DFT results

formula & symmetry & case & functional & remark & substitution energy E$_{sub}$ [eV] \\
\hline
Ba3Ru2NiO9 & P-3m1 & Mn substituting for Ru, 1 in 4 & optB88-vdW & not the ground state; doubtful: it includes the strain energy of another functional's geometry & -2.0 \\